When the Rh_In defect in bixbyite indium sesquioxide in Ia-3 (charge +1, spin 1/2, on the In site with 6 O at a mean 2.18 Å, about Ci symmetry, nucleus: Rh with 6 O at 1.99 to 2.05 Å, part of the defect and with the most spin) is calculated with PBEsol on HSE06 geometries (remark: transition-metal guests' couplings missed their lab check; the orbital term is left out, and may be large), the isotropic ¹⁰³Rh hyperfine coupling a is 21.8 MHz and the anisotropic ¹⁰³Rh hyperfine constant b (A∥ = a + 2b) is 20.5 MHz.